DFT results

Formula	System	Functional	Remark	Result
silicon	Ge-Au pair (Ge(Si)–Au(Si)), q = +1, S = 1, approx. Cs point group	r2SCAN on HSE06 geometries	the ground state is unsure	net unpaired spin on all gold atoms combined 0.32 electrons; net unpaired spin on all germanium atoms combined 0.03 electrons; net unpaired spin on all silicon atoms combined 1.64 electrons
antiferrodistortive strontium titanate	Au replacing Ti (Au(Ti)), charge state 0, total spin 1/2, approximate point group C1	PBEsol on HSE06 geometries	this charge is never the stable one; some of the distortion may be the host's own	net unpaired spin on all gold atoms combined 0.38 electrons; net unpaired spin on all oxygen atoms combined 0.52 electrons; net unpaired spin on all strontium atoms combined -0.01 electrons; net unpaired spin on all titanium atoms combined 0.11 electrons